Ti₂PdSi₂(100) [P4/mbm, #127], 9.3 Å thick / GGA-PBEsol / surface energy γ 2.32 J m⁻²
RbSb(001) [P2₁2₁2₁, #19], 12.7 Å thick / r²SCAN / surface energy γ 0.17 J m⁻²
NiAs-type cobalt monoantimonide(11-20), 3.8 Å thick / GGA-PBEsol / surface energy γ 1.19 J m⁻²
NaYTl₂Cl₆(11-20) [R-3, #148], 7.5 Å thick / r2SCAN+SOC (remark: doubtful: it includes the strain energy of another functional's geometry) / surface energy γ 0.27 J m⁻²
PdAg₂(001) [Pnma, #62], 4.5 Å thick / BEEF-vdW (remark: doubtful: it includes the strain energy of another functional's geometry) / surface energy γ 0.94 J m⁻²
LaSc₂Ga₄(100) [Immm, #71], 10.2 Å thick / r²SCAN / surface energy γ 1.39 J m⁻²
Cs₂GeI₄(100) [I4/mmm, #139], 14.5 Å thick / HSE / surface energy γ 0.12 J m⁻²
Ta₆W₅Ru(001) [Immm, #71], 20.3 Å thick / AM05 (remark: doubtful: it includes the strain energy of another functional's geometry) / surface energy γ 3.49 J m⁻²